DFT results

RPA@r2SCAN gives cubic BaF2 (Fm-3m) (started as C2/m) an energy relative to the fluorite phase of 0.510 meV atom⁻¹.
DFT-PBEsol gives CaF2 (P42/mnm) an energy relative to the fluorite phase of 63.63 meV atom⁻¹.